Formula	Symmetry	Case	Theory	Remark	Highest Γ-point phonon frequency [cm-1]
monoclinic Mo₂Ta₂C₃	#12	-	PBEsol	without LO-TO splitting	717
trigonal Ga₃Al₂BAs₆	#156	-0.8% biaxial strain in the (0001) plane	HSE06	without LO-TO splitting	656